Formula; Space group; System; Method; Remark; Result
tetragonal Cu1 Hf1 Ni2; I4/mmm; -; MACE-MPA-0 (machine-learned potential); -; lowest optical phonon at the zone centre (negative if imaginary) 122.2 cm⁻¹
trigonal As1 Ga3 N3 Sb1; P3m1; -; MACE-MPA-0 (machine-learned potential); -; lowest optical phonon at the zone centre (negative if imaginary) 39.90 cm⁻¹
tetragonal Al2 Se4 Te1; I4/m; -1% uniaxial strain along [110]; r2SCAN meta-GGA; -; "lowest optical phonon at the zone centre (negative if imaginary) 90.65 cm⁻¹; mean electronic relative permittivity 7.657; long-wavelength refractive index (mean over directions) 2.767"
monoclinic Ag2 Cu3 Pt1; P2/m; -; r2SCAN meta-GGA; -; lowest optical phonon at the zone centre (negative if imaginary) 54.34 cm⁻¹
monoclinic Ag2 Al2 Cu3; C2/m; -; r2SCAN meta-GGA; -; lowest optical phonon at the zone centre (negative if imaginary) 74.82 cm⁻¹
rhombohedral Cd2 Mg1 O6 W1; R3; at 10 GPa; r2SCAN meta-GGA; -; "lowest optical phonon at the zone centre (negative if imaginary) 37.89 cm⁻¹; mean electronic relative permittivity 4.955; long-wavelength refractive index (mean over directions) 2.226; birefringence (extraordinary less ordinary index) -0.038"
orthorhombic ordered Sc₀.₇₅In₀.₂₅N; Pmmm; -2.4% biaxial strain in the (010) plane; r2SCAN meta-GGA; -; lowest optical phonon at the zone centre (negative if imaginary) 151.5 cm⁻¹
orthorhombic La4 O4 S1 Te1; Cmmm; -; DFT (PBEsol); -; lowest optical phonon at the zone centre (negative if imaginary) 48.14 cm⁻¹
In4AlSb5; I-4m2; -; PET-OMat-S (machine-learned potential); -; "lowest optical phonon at the zone centre (negative if imaginary) 32.68 cm⁻¹; mean lattice thermal conductivity at 300 K 7.867 W/(m K); lattice thermal conductivity across the c axis at 300 K 8.731 W/(m K); mean lattice thermal conductivity at 300 K with a single isotope of each element 7.898 W/(m K)"
tetragonal Cu1 Na1 Se4 Sn1 Zn1; I-4; -; r2SCAN meta-GGA; -; lowest optical phonon at the zone centre (negative if imaginary) 49.27 cm⁻¹
orthorhombic Al1 B1 In2 Sb4; Amm2; -; DFT (PBEsol); -; lowest optical phonon at the zone centre (negative if imaginary) 32.61 cm⁻¹
rhombohedral Ag1 Cl6 Ta1; R-3; -; HISS; -; lowest optical phonon at the zone centre (negative if imaginary) 37.91 cm⁻¹
monoclinic Al1 As3 N1 Sb3; Cm; -; DFT-LDA; -; lowest optical phonon at the zone centre (negative if imaginary) 27.05 cm⁻¹
orthorhombic ordered Sn₀.₅Ge₂.₅C; Cmm2; at 8 GPa; DFT-LDA; -; lowest optical phonon at the zone centre (negative if imaginary) 26.05 cm⁻¹
tetragonal Al4 As2 N1 Sb1; I-4; -; DFT (PBEsol); -; lowest optical phonon at the zone centre (negative if imaginary) 95.02 cm⁻¹
CaF2-type FeSi₂; -; +3.6% biaxial strain in the (001) plane; DFT-LDA; -; lowest optical phonon at the zone centre (negative if imaginary) 281.8 cm⁻¹
monoclinic Cl8 Ge2 Ti1; C2/m; -; r2SCAN+rVV10; doubtful; lowest optical phonon at the zone centre (negative if imaginary) -96.35 cm⁻¹
rhombohedral Se6 Ti2 Zr1; R-3; -; optB88-vdW; -; lowest optical phonon at the zone centre (negative if imaginary) 67.45 cm⁻¹
Sn3Pb3Si2; P3m1; -; DFT-LDA; -; lowest optical phonon at the zone centre (negative if imaginary) 22.41 cm⁻¹
tetragonal Au1 Ru1 Zn2; P4/mmm; -; MACE-MPA-0 (machine-learned potential); -; lowest optical phonon at the zone centre (negative if imaginary) 94.27 cm⁻¹
Sc2InAl3N6; P-3m1; -; DFT (PBEsol); -; "lowest optical phonon at the zone centre (negative if imaginary) 93.92 cm⁻¹; mean electronic relative permittivity 7.788; mean lattice thermal conductivity at 300 K 12.94 W/(m K); lattice thermal conductivity across the c axis at 300 K 14.28 W/(m K); lattice thermal conductivity along the c axis at 300 K 10.28 W/(m K); mean lattice thermal conductivity at 300 K with a single isotope of each element 12.95 W/(m K)"
monoclinic Ba1 Br1 Cl1 H1; Pm; -; r2SCAN meta-GGA; -; "lowest optical phonon at the zone centre (negative if imaginary) 46.73 cm⁻¹; mean electronic relative permittivity 2.988; long-wavelength refractive index (mean over directions) 1.729"
CaAu3B; P4mm; -; HSE06 hybrid DFT; -; lowest optical phonon at the zone centre (negative if imaginary) 37.92 cm⁻¹
monoclinic Na4 S3 Se3 Zr2; Cm; -; PET-OMat-S+D3(BJ) (machine-learned potential); -; lowest optical phonon at the zone centre (negative if imaginary) 43.24 cm⁻¹